Crystal, Space group, Method, Remark, Energy of mixing from Hf4NbMoN6 and Hf4NbMoC6 in the Amm2 structure [meV/atom]
Hf4NbMoC5N, P1, HISS+SOC, doubtful: it includes the strain energy of another functional's geometry, -9.332